Compound; Space group; Case; Theory; Result
CrSi₂ (chromium silicide); Fddd; biaxially strained by +1% in the (001) plane; DFT (r2SCAN); "strain energy per atom 2.492 meV/atom; mean biaxial stress (tension positive) 3.367 GPa"
Ni₂GaSb (nickel gallium antimonide); P6̄m2; -; DFT (r2SCAN); "e-ph resistivity at 300 K (I ∥ ab) 7.053 uOhm cm; c-axis resistivity due to electron-phonon scattering at 300 K 17.83 uOhm cm; electron-phonon coupling strength λ 0.345; electronic mean free path at T = 300 K 10.22 nm"